DFT results

Task: estimate the HSE06 result for mercury substituting for gold in orthorhombic Au<sub>2</sub>Ag<sub>7</sub>Sn<sub>3</sub> (Amm2) (1 in 6) (remark: doubtful).
Answer: density of states within about 0.4 eV of the Fermi energy 0.283 states/eV per atom

Task: estimate the PET-OMat-S (machine-learned potential) result for a tetragonal ordered Mg<sub>0.8</sub>Zn<sub>0.2</sub>Se(100) slab (I-4m2) (6.2 Å film).
Answer: surface energy per unit area 0.44 J/m2